Relaxed structures from a DFT study of these cases:
- an As vacancy with added Cl near the interface of Al2O3 on cation-terminated In0.5Ga0.5As(001)
- an As vacancy near the interface of Al2O3 on cation-terminated In0.5Ga0.5As(001)

They can include metastable forms and reference structures, such as a clean host or a free molecule. Learned potentials proposed many of the starting structures, and made any amorphous part.

A periodic cell (Al58As47ClGa28H2In28O98, charge +2), relaxed in HSE06:
262
Lattice="11.849 0 0 0 11.7451 0 0.4268 0.5867 31.418" pbc="T T T"
In 6.514 5.642 0.022
In 0.499 0.108 0.066
Ga 9.088 3.139 0.083
O 7.881 10.591 0.133
Ga 2.666 3.311 0.234
In 11.423 6.612 0.275
In 6.149 0.051 0.469
Ga 2.927 9.161 0.838
Ga 8.976 9.273 0.846
As 4.404 4.73 1.522
As 7.659 1.808 1.66
As 10.268 4.707 1.657
As 1.697 1.668 1.831
As 1.554 7.469 1.823
As 7.541 7.46 1.754
As 10.569 10.773 1.878
As 4.442 10.614 2.009
In 0.06 3.217 3.107
In 5.944 3.261 3.073
Ga 9.041 0.365 3.211
Ga 3.117 6.081 3.174
Ga 8.901 6.066 3.238
In 6.014 8.954 3.282
In 0.099 9.113 3.308
Ga 3.028 0.34 3.388
As 1.699 4.632 4.625
As 7.654 10.533 4.617
As 4.487 1.792 4.717
As 10.333 1.835 4.71
As 7.536 4.621 4.694
As 4.354 7.583 4.731
As 10.32 7.568 4.673
As 1.7 10.541 4.792
In 6.062 0.236 6.114
In 11.906 0.306 6.143
Ga 3.053 3.213 6.135
In 0.114 6.12 6.1
Ga 8.977 9.069 6.115
Ga 8.941 3.22 6.172
In 5.993 6.129 6.153
Ga 3.048 9.073 6.216
As 7.612 1.712 7.643
As 1.683 1.751 7.618
As 4.404 4.663 7.631
As 10.345 4.682 7.613
As 1.667 7.588 7.642
As 7.596 7.621 7.609
As 4.451 10.55 7.631
As 10.328 10.543 7.605
Ga 3.061 0.279 9.048
Ga 8.975 6.152 9.047
Ga 8.982 0.245 9.087
In 6.003 3.19 9.07
In 11.919 3.197 9.077
Ga 3.048 6.124 9.071
In 6.011 9.067 9.098
In 11.908 9.074 9.062
As 7.606 4.681 10.531
As 1.671 10.558 10.509
As 4.416 1.732 10.563
As 10.355 1.711 10.581
As 1.659 4.687 10.555
As 4.429 7.554 10.564
As 10.335 7.592 10.557
As 7.608 10.531 10.577
Ga 3.016 9.051 11.907
In 6.052 0.302 12.017
In 11.975 0.255 12.039
Ga 3.037 3.224 11.961
Ga 8.964 3.212 11.972
In 11.936 6.149 12.029
Ga 8.96 9.035 12.005
In 6.043 6.114 12.054
As 4.407 10.477 13.339
As 1.73 1.788 13.509
As 7.602 1.829 13.506
As 4.404 4.621 13.513
As 10.339 4.661 13.5
As 1.631 7.691 13.499
As 10.346 10.489 13.457
As 7.657 7.552 13.564
Ga 9.031 0.307 14.816
Ga 3.109 6.245 14.793
Ga 3.086 11.916 14.782
In 11.822 3.088 14.926
In 5.956 9.061 14.852
Ga 8.972 6.011 15.047
In 11.807 9.024 15.049
In 5.967 3.211 15.067
Cl 1.551 4.937 16.203
As 7.601 10.616 16.172
As 4.651 1.3 16.328
As 1.567 10.704 16.263
As 4.47 7.535 16.411
As 10.34 1.617 16.51
As 7.616 4.572 16.577
As 10.366 7.417 16.643
Ga 2.853 9.016 17.413
Ga 8.78 9.068 17.572
In 6.394 6.466 17.869
In 0.349 0.525 18.04
Ga 8.873 2.886 18.041
In 6.434 11.968 18.096
Ga 3.422 1.998 18.198
O 1.494 7.969 18.196
In 12.043 6.36 18.447
O 7.319 8.225 18.428
O 1.611 2.145 18.565
O 7.901 1.513 18.939
O 4.447 3.272 19.033
H 9.68 3.774 19.026
O 2.842 10.003 19.073
O 8.74 10.213 19.122
O 3.431 6.003 19.518
O 4.013 0.828 19.609
Al 1.368 9.017 19.608
O 5.762 10.46 19.633
O 0.702 4.716 19.681
Al 4.608 4.805 19.829
O 6.098 5.816 19.826
Al 7.208 9.37 19.806
O 11.515 9.363 19.853
Al 1.174 3.044 20.036
O 11.66 11.799 19.958
Al 4.001 10.873 20.125
Al 10.202 10.688 20.164
O 11.71 6.972 20.5
Al 4.425 2.283 20.723
Al 8.03 1.484 20.783
O 11.503 2.568 20.797
O 6.297 2.184 20.936
O 2.261 8.299 20.94
Al 3.122 6.803 20.988
O 9.6 0.525 21.122
O 2.609 3.01 21.084
O 7.162 8.263 21.21
Al 0.45 5.529 21.255
O 4.79 4.023 21.441
Al 6.21 6.724 21.394
Al 11.002 8.385 21.377
O 9.578 9.555 21.395
O 8.584 3.115 21.498
Al 11.457 0.91 21.664
O 3.196 10.617 21.761
Al 10.313 3.309 21.946
O 7.385 11.914 21.933
Al 6.745 3.693 21.953
O 2.109 5.672 21.961
O 4.559 6.934 21.99
O 4.35 1.13 22.191
O 10.959 4.934 22.242
O 1.294 0.955 22.386
O 6.949 5.453 22.381
Al 3.057 4.128 22.47
O 9.903 7.426 22.487
Al 8.497 8.578 22.514
O 0.367 9.066 22.529
Al 2.182 9.244 22.455
Al 6.033 1.058 22.662
Al 9.021 11.508 22.828
Al 2.88 12.066 22.859
O 10.902 11.44 22.996
O 11.044 2.303 23.211
O 6.554 2.679 23.38
Al 10.283 6.069 23.52
O 1.617 3.777 23.621
O 2.908 8.119 23.626
O 4.162 4.783 23.718
O 8.589 9.979 23.674
Al 1.093 2.077 23.802
Al 3.833 6.588 23.846
O 7.622 7.71 23.837
Al 11.847 10.249 23.818
O 8.881 1.184 23.953
O 1.851 10.372 24.027
Al 7.271 6.018 24.076
O 8.957 5.205 24.254
O 2.831 1.304 24.364
O 11.776 6.386 24.437
O 6.23 12.195 24.403
Al 7.377 1.775 24.629
O 5.327 6.839 24.734
Al 1.199 5.14 24.75
Al 10.339 1.705 24.921
Al 2.442 9.011 25.086
Al 8.208 8.958 25.108
O 12.117 1.473 25.228
O 11.062 9.584 25.233
Al 5.058 4.642 25.254
O 6.812 4.785 25.251
O 2.647 5.979 25.256
O 6.395 9.56 25.407
O 9.51 7.583 25.543
Al 8.561 4.163 25.722
Al 11.436 7.799 25.708
O 10.275 3.388 25.772
Al 3.72 1.473 25.903
Al 5.434 8.18 25.913
Al 6.118 11.231 25.895
O 4.648 3.032 25.973
O 7.877 2.538 26.071
O 1.281 8.348 26.194
O 3.763 8.785 26.197
O 9.777 0.524 26.285
O 1.06 4.33 26.32
O 4.609 11.825 26.551
O 8.632 9.72 26.692
Al 10.319 10.531 26.705
Al 0.761 1.075 26.844
O 4.551 5.371 26.896
Al 2.644 5.129 27.032
O 2.416 1.505 27.129
Al 11.441 3.692 27.101
O 11.172 6.595 27.05
Al 9.407 6.675 27.054
O 6.615 7.478 27.078
O 12.122 11.201 27.057
O 6.979 12.08 27.228
O 8.749 5.068 27.257
Al 8.493 1.307 27.393
Al 2.632 8.12 27.583
Al 4.874 3.684 27.744
O 11.57 2.092 27.87
O 1.946 6.484 27.979
Al 7.668 8.854 28.035
Al 5.629 6.347 28.12
O 3.125 3.831 28.211
O 10.857 9.474 28.208
Al 12.137 6.23 28.45
O 4.204 7.582 28.371
O 6.095 9.712 28.431
Al 5.442 12.145 28.373
O 4.931 2.119 28.481
O 8.795 2.698 28.538
O 6.283 4.636 28.468
O 8.896 7.487 28.464
Al 0.4 10.432 28.608
Al 8.023 4.246 28.725
O 11.775 4.519 28.691
O 1.996 9.55 28.666
Al 3.101 1.975 28.766
O 9.264 12.086 28.841
O 3.74 11.925 29.148
Al 10.613 1.408 29.241
Al 5.22 8.575 29.413
Al 10.022 8.495 29.457
O 8.474 9.528 29.508
O 6.191 7.118 29.748
O 11.47 7.209 29.681
Al 3.056 10.49 29.75
O 11.793 11.781 29.718
Al 8.095 11.179 29.789
O 6.537 12.042 29.846
O 1.734 2.146 29.919
Al 0.649 3.55 30.026
O 8.317 4.765 30.446
O 10.899 2.692 30.563
O 4.199 9.384 30.566
H 4.143 3.254 30.685
O 1.497 4.652 31.08
O 10.456 8.8 31.188
O 2.165 10.782 31.234

A periodic cell (Al58As47ClGa28H2In28O98, charge +1, net moment 1 μB), relaxed in HSE06:
262
Lattice="11.849 0 0 0 11.7451 0 0.4268 0.5867 31.418" pbc="T T T"
In 6.506 5.649 0.025
In 0.487 0.126 0.063
Ga 9.085 3.153 0.088
O 7.862 10.599 0.136
Ga 2.661 3.323 0.235
In 11.427 6.615 0.276
In 6.14 0.067 0.474
Ga 2.912 9.178 0.834
Ga 8.966 9.282 0.84
As 4.399 4.737 1.522
As 7.655 1.819 1.662
As 10.265 4.716 1.659
As 7.534 7.467 1.749
As 1.692 1.676 1.827
As 1.551 7.478 1.822
As 10.56 10.782 1.871
As 4.433 10.622 2.007
In 0.055 3.221 3.109
In 5.939 3.27 3.076
Ga 9.037 0.371 3.211
Ga 3.116 6.089 3.174
Ga 8.895 6.076 3.238
In 6.006 8.96 3.279
In 0.09 9.123 3.303
Ga 3.02 0.346 3.388
As 1.702 4.634 4.616
As 7.651 10.536 4.608
As 4.483 1.795 4.711
As 10.331 1.836 4.708
As 7.534 4.628 4.692
As 4.352 7.584 4.729
As 10.316 7.575 4.665
As 1.694 10.543 4.787
In 6.059 0.238 6.108
In 11.902 0.305 6.149
Ga 3.051 3.214 6.135
In 0.115 6.123 6.087
Ga 8.973 9.073 6.114
Ga 8.939 3.223 6.17
In 5.992 6.131 6.16
Ga 3.041 9.071 6.213
As 7.609 1.712 7.631
As 1.684 1.75 7.613
As 4.404 4.659 7.629
As 10.354 4.684 7.594
As 1.66 7.582 7.632
As 7.597 7.625 7.605
As 4.449 10.547 7.613
As 10.323 10.541 7.604
Ga 3.062 0.268 9.043
Ga 8.991 6.154 9.035
Ga 8.975 0.248 9.088
In 6.002 3.182 9.074
In 11.919 3.2 9.074
Ga 3.041 6.117 9.07
In 6.006 9.072 9.094
In 11.899 9.062 9.063
As 7.633 4.673 10.498
As 4.418 7.557 10.541
As 1.673 10.542 10.489
As 4.421 1.708 10.553
As 10.354 1.714 10.566
As 1.664 4.671 10.554
As 10.335 7.582 10.562
As 7.599 10.536 10.569
Ga 3.007 9.04 11.914
In 11.975 0.243 12.011
In 6.048 0.291 12.042
Ga 3.039 3.188 11.963
Ga 8.973 3.215 11.978
In 6.069 6.121 11.991
In 11.947 6.135 12.038
Ga 8.948 9.039 12.003
As 4.386 10.472 13.348
As 4.474 4.596 13.423
As 10.34 10.504 13.427
As 1.727 1.733 13.501
As 7.61 1.83 13.506
As 10.338 4.664 13.509
As 7.615 7.57 13.529
As 1.635 7.68 13.502
Ga 3.206 6.226 14.697
Ga 9.032 0.298 14.824
Ga 3.053 11.862 14.843
In 11.793 3.018 14.901
In 5.92 9.053 14.878
Ga 8.97 6.083 15.023
In 11.774 9.037 15.039
In 5.974 3.217 15.076
Cl 1.896 4.651 16.009
As 7.551 10.651 16.164
As 4.645 1.302 16.326
As 1.589 10.584 16.33
As 4.446 7.485 16.399
As 10.374 1.557 16.542
As 7.651 4.578 16.553
As 10.324 7.466 16.59
Ga 8.75 9.089 17.528
Ga 2.821 8.867 17.58
In 6.404 6.466 17.841
Ga 8.902 2.881 18.026
In 0.315 5.818 17.996
In 0.411 0.421 18.081
In 6.427 11.985 18.127
Ga 3.437 1.97 18.219
O 1.413 7.741 18.186
O 7.309 8.232 18.426
O 1.627 2.085 18.624
O 7.914 1.529 18.942
O 4.446 3.268 19.046
H 9.704 3.77 19.015
O 3.248 9.899 18.97
O 8.741 10.209 19.109
O 3.486 6.015 19.52
O 4.065 0.827 19.629
Al 0.901 8.316 19.732
O 5.896 10.548 19.707
O 0.8 4.667 19.78
Al 4.646 4.802 19.822
O 6.141 5.805 19.816
O 11.297 9.261 19.849
Al 7.242 9.376 19.806
O 11.667 11.713 19.991
Al 1.21 2.989 20.1
Al 4.089 10.844 20.109
Al 10.157 10.679 20.159
Al 4.448 2.281 20.735
O 11.823 7.063 20.652
Al 8.046 1.492 20.785
O 11.511 2.522 20.806
O 6.318 2.191 20.946
O 2.261 8.308 20.87
Al 3.176 6.835 20.976
O 9.609 0.538 21.116
O 2.652 2.974 21.135
O 7.169 8.266 21.219
Al 0.517 5.545 21.267
O 4.824 4.037 21.442
Al 6.235 6.72 21.373
O 8.604 3.128 21.5
Al 10.889 8.43 21.473
O 9.498 9.655 21.495
Al 11.46 0.869 21.644
O 3.229 10.63 21.752
Al 10.338 3.31 21.933
Al 6.768 3.702 21.949
O 2.181 5.699 21.984
O 4.599 6.967 21.991
O 7.406 11.933 21.958
O 4.374 1.147 22.216
O 10.975 4.955 22.207
O 1.29 0.95 22.387
O 6.977 5.464 22.381
Al 2.171 9.273 22.375
Al 3.091 4.134 22.476
O 9.822 7.441 22.51
O 0.342 9.117 22.514
Al 8.417 8.617 22.566
Al 6.053 1.075 22.668
Al 9.023 11.491 22.826
Al 2.894 12.076 22.844
O 10.898 11.47 23.028
O 11.055 2.349 23.238
O 6.58 2.7 23.386
Al 10.291 6.06 23.487
O 1.62 3.796 23.614
O 2.883 8.133 23.575
O 4.178 4.8 23.719
O 8.547 10 23.74
Al 1.088 2.091 23.79
Al 3.818 6.604 23.812
Al 11.864 10.287 23.83
O 7.574 7.727 23.884
O 8.894 1.188 23.958
O 1.853 10.393 24.012
Al 7.304 6.016 24.068
O 8.976 5.213 24.256
O 6.238 0.473 24.416
O 2.831 1.325 24.356
O 11.765 6.402 24.421
Al 7.396 1.788 24.628
Al 1.196 5.154 24.739
O 5.276 6.839 24.766
Al 10.349 1.718 24.911
Al 2.433 9.015 25.042
O 12.124 1.483 25.228
O 2.64 5.993 25.249
Al 8.182 8.97 25.154
O 11.058 9.604 25.232
Al 5.06 4.715 25.261
O 6.823 4.82 25.265
O 6.374 9.58 25.444
O 9.493 7.609 25.565
Al 8.566 4.175 25.729
Al 11.424 7.818 25.699
O 10.273 3.398 25.783
Al 3.719 1.513 25.891
Al 5.413 8.19 25.923
Al 6.111 11.259 25.902
O 4.639 3.081 25.974
O 7.874 2.553 26.079
O 1.275 8.361 26.167
O 3.744 8.813 26.174
O 9.779 0.54 26.294
O 1.053 4.354 26.316
O 4.608 11.869 26.559
O 8.626 9.74 26.724
Al 10.315 10.547 26.706
Al 0.762 1.093 26.844
O 4.544 5.404 26.917
Al 2.638 5.153 27.024
O 11.17 6.616 27.047
O 2.415 1.532 27.126
Al 11.442 3.708 27.1
Al 9.405 6.691 27.066
O 6.614 7.499 27.088
O 12.119 11.219 27.06
O 6.975 12.099 27.241
O 8.756 5.081 27.265
Al 8.493 1.319 27.394
Al 2.623 8.152 27.558
Al 4.866 3.713 27.741
O 11.574 2.111 27.874
O 1.945 6.513 27.97
Al 5.626 6.368 28.125
Al 7.668 8.867 28.057
O 3.114 3.858 28.211
O 10.857 9.487 28.213
Al 12.139 6.25 28.444
O 4.202 7.624 28.351
Al 5.437 12.183 28.375
O 4.925 2.153 28.489
O 8.81 2.712 28.544
O 6.286 4.654 28.466
O 8.895 7.495 28.482
O 6.109 9.731 28.467
Al 0.394 10.455 28.611
Al 8.024 4.258 28.727
O 11.775 4.54 28.689
O 1.991 9.575 28.657
Al 3.094 2.002 28.761
O 9.253 12.099 28.849
O 3.736 11.95 29.15
Al 10.596 1.435 29.237
Al 5.211 8.593 29.419
Al 10.028 8.508 29.464
O 8.483 9.54 29.527
O 11.474 7.223 29.682
Al 3.05 10.512 29.744
O 11.781 11.805 29.717
O 6.166 7.126 29.758
Al 8.078 11.19 29.789
O 1.731 2.167 29.919
O 6.529 12.072 29.85
Al 0.646 3.568 30.023
O 8.312 4.775 30.449
O 10.896 2.713 30.564
O 4.184 9.401 30.565
H 4.138 3.274 30.683
O 1.493 4.67 31.081
O 10.46 8.807 31.195
O 2.153 10.799 31.227

A periodic cell (Al58As47ClGa28H2In28O98, charge +1, net moment 1 μB), relaxed in HSE06:
262
Lattice="11.849 0 0 0 11.7451 0 0.4268 0.5867 31.418" pbc="T T T"
In 6.52 5.641 0.028
In 0.496 0.113 0.069
Ga 9.094 3.141 0.087
O 7.868 10.588 0.132
Ga 2.669 3.318 0.236
In 11.426 6.614 0.276
In 6.145 0.06 0.466
Ga 2.925 9.173 0.843
Ga 8.974 9.277 0.841
As 4.399 4.743 1.52
As 7.653 1.817 1.657
As 10.264 4.717 1.658
As 7.536 7.47 1.75
As 1.69 1.68 1.829
As 1.549 7.482 1.823
As 10.559 10.785 1.872
As 4.436 10.632 2.01
In 0.055 3.23 3.109
In 5.938 3.274 3.071
Ga 9.033 0.378 3.208
Ga 3.111 6.095 3.173
Ga 8.895 6.082 3.237
In 6.009 8.967 3.278
In 0.091 9.129 3.304
Ga 3.019 0.357 3.388
As 1.691 4.651 4.617
As 7.643 10.553 4.608
As 4.475 1.812 4.71
As 10.321 1.852 4.703
As 7.525 4.641 4.686
As 4.343 7.601 4.723
As 10.307 7.591 4.664
As 1.687 10.561 4.784
In 6.051 0.258 6.106
In 11.895 0.326 6.143
Ga 3.043 3.235 6.132
In 0.104 6.144 6.088
Ga 8.965 9.093 6.111
Ga 8.93 3.243 6.166
In 5.983 6.15 6.152
Ga 3.033 9.093 6.208
As 7.593 1.742 7.625
As 1.668 1.779 7.608
As 4.388 4.689 7.622
As 10.333 4.713 7.592
As 1.645 7.614 7.625
As 7.58 7.651 7.597
As 4.432 10.576 7.612
As 10.309 10.571 7.596
Ga 3.045 0.304 9.039
Ga 8.968 6.186 9.034
Ga 8.962 0.282 9.078
In 5.989 3.218 9.066
In 11.904 3.233 9.067
Ga 3.025 6.153 9.061
In 5.991 9.1 9.087
In 11.888 9.098 9.057
As 4.399 1.755 10.546
As 1.642 4.718 10.543
As 7.599 4.718 10.502
As 4.396 7.594 10.535
As 1.648 10.589 10.488
As 10.328 1.759 10.557
As 10.314 7.625 10.55
As 7.582 10.573 10.554
Ga 2.983 9.081 11.901
In 6.032 0.335 12.019
In 11.947 0.298 12.007
Ga 3.021 3.248 11.952
Ga 8.949 3.263 11.97
In 6.029 6.161 12.006
In 11.92 6.181 12.029
Ga 8.929 9.083 11.991
As 4.371 10.517 13.324
As 10.307 10.56 13.418
As 1.694 1.813 13.48
As 7.58 1.877 13.491
As 4.419 4.656 13.451
As 10.306 4.717 13.498
As 7.601 7.611 13.519
As 1.604 7.733 13.488
Ga 3.107 6.257 14.738
Ga 9 0.354 14.816
Ga 3.045 11.949 14.777
In 11.805 3.136 14.912
In 5.919 9.11 14.851
Ga 8.96 6.141 15.03
In 11.73 9.072 15.017
In 5.951 3.266 15.06
Cl 1.699 4.832 16.059
As 1.546 10.7 16.243
As 7.525 10.703 16.17
As 4.615 1.35 16.304
As 4.446 7.546 16.38
As 10.343 1.643 16.505
As 7.628 4.611 16.544
As 10.317 7.516 16.603
Ga 2.787 8.974 17.408
Ga 8.717 9.115 17.504
In 6.37 6.471 17.846
In 0.349 0.507 18.034
Ga 8.862 2.9 18.035
In 6.364 12.008 18.13
Ga 3.412 1.994 18.205
O 1.468 7.894 18.173
In 12.013 6.164 18.428
O 7.271 8.244 18.387
O 1.618 2.095 18.633
O 7.896 1.512 18.937
H 9.644 3.784 19.042
O 4.457 3.242 19.059
O 2.796 9.956 19.071
O 8.725 10.191 19.12
O 3.492 5.989 19.535
O 4.045 0.794 19.593
Al 1.334 8.883 19.609
O 5.738 10.434 19.636
O 0.841 4.639 19.849
Al 4.655 4.78 19.837
O 6.144 5.792 19.818
Al 7.193 9.355 19.784
O 11.5 9.317 19.859
O 11.649 11.753 19.942
Al 1.213 2.971 20.13
Al 10.197 10.634 20.144
Al 3.97 10.828 20.105
O 11.817 6.968 20.565
Al 4.448 2.249 20.734
Al 8.052 1.458 20.78
O 11.506 2.501 20.823
O 6.318 2.15 20.944
Al 3.172 6.785 21
O 2.307 8.276 20.951
O 9.609 0.489 21.125
O 2.668 2.931 21.156
O 7.186 8.244 21.195
Al 0.529 5.522 21.32
O 4.837 4.003 21.45
Al 6.249 6.7 21.383
Al 11.018 8.352 21.387
O 9.593 9.54 21.415
O 8.607 3.087 21.509
Al 11.456 0.847 21.642
O 3.189 10.607 21.759
O 7.403 11.885 21.938
Al 10.34 3.285 21.955
Al 6.767 3.667 21.952
O 2.198 5.675 22.041
O 4.61 6.926 22.005
O 4.378 1.092 22.2
O 10.998 4.909 22.26
O 1.288 0.924 22.39
O 6.989 5.428 22.376
Al 3.103 4.095 22.498
O 9.903 7.399 22.491
Al 8.503 8.56 22.511
O 0.381 9.051 22.541
Al 2.195 9.228 22.453
Al 6.057 1.031 22.662
Al 9.033 11.477 22.825
Al 2.89 12.058 22.853
O 10.91 11.424 23.011
O 11.053 2.307 23.25
O 6.577 2.657 23.383
Al 10.31 6.04 23.509
O 1.628 3.758 23.629
O 2.93 8.112 23.634
O 4.197 4.76 23.732
O 8.591 9.955 23.682
Al 1.082 2.061 23.796
Al 3.837 6.565 23.821
O 7.616 7.69 23.838
Al 11.864 10.236 23.824
O 8.896 1.152 23.963
O 1.861 10.359 24.042
Al 7.32 5.986 24.062
O 8.989 5.182 24.261
O 2.841 1.301 24.358
O 11.789 6.374 24.443
O 6.247 12.176 24.41
Al 7.396 1.755 24.63
Al 1.211 5.121 24.752
O 5.304 6.806 24.764
Al 10.352 1.689 24.924
Al 8.206 8.939 25.11
Al 2.452 8.997 25.089
O 12.129 1.452 25.237
O 11.07 9.571 25.24
Al 5.077 4.684 25.273
O 6.838 4.788 25.262
O 2.659 5.953 25.263
O 6.391 9.544 25.416
O 9.508 7.573 25.55
Al 8.574 4.147 25.732
Al 11.443 7.787 25.707
O 10.28 3.368 25.792
Al 3.73 1.487 25.895
Al 5.43 8.161 25.916
Al 6.123 11.22 25.9
O 4.655 3.052 25.984
O 7.883 2.523 26.076
O 1.289 8.334 26.198
O 3.766 8.781 26.214
O 9.786 0.512 26.299
O 1.062 4.322 26.328
O 4.62 11.837 26.553
O 8.632 9.709 26.694
Al 10.323 10.518 26.704
Al 0.773 1.064 26.85
O 4.557 5.378 26.926
Al 2.648 5.124 27.033
O 2.427 1.506 27.127
Al 11.449 3.679 27.108
O 11.175 6.592 27.055
Al 9.411 6.668 27.059
O 6.61 7.476 27.095
O 12.132 11.191 27.066
O 6.987 12.067 27.237
O 8.759 5.059 27.266
Al 8.498 1.298 27.397
Al 2.634 8.116 27.591
Al 4.878 3.686 27.751
O 11.583 2.082 27.881
O 1.949 6.477 27.986
Al 7.667 8.848 28.037
Al 5.628 6.347 28.14
O 3.126 3.829 28.219
O 10.857 9.469 28.213
O 4.2 7.583 28.395
O 6.1 9.714 28.444
Al 5.442 12.147 28.37
O 4.936 2.122 28.49
O 8.801 2.692 28.545
O 6.289 4.634 28.483
Al 12.14 6.223 28.453
O 8.897 7.48 28.469
Al 0.399 10.427 28.617
Al 8.029 4.242 28.731
O 11.774 4.513 28.696
O 1.995 9.545 28.678
Al 3.105 1.976 28.765
O 9.262 12.082 28.854
O 3.74 11.924 29.146
Al 10.613 1.404 29.245
Al 5.222 8.579 29.425
Al 10.022 8.491 29.459
O 8.475 9.523 29.511
O 11.47 7.204 29.684
O 11.79 11.776 29.725
O 6.193 7.122 29.761
Al 3.056 10.492 29.753
Al 8.084 11.172 29.787
O 6.531 12.044 29.847
O 1.739 2.143 29.922
Al 0.653 3.545 30.027
O 8.323 4.766 30.449
O 10.904 2.689 30.569
O 4.202 9.393 30.575
H 4.146 3.257 30.691
O 1.499 4.655 31.076
O 10.458 8.802 31.188
O 2.165 10.79 31.236
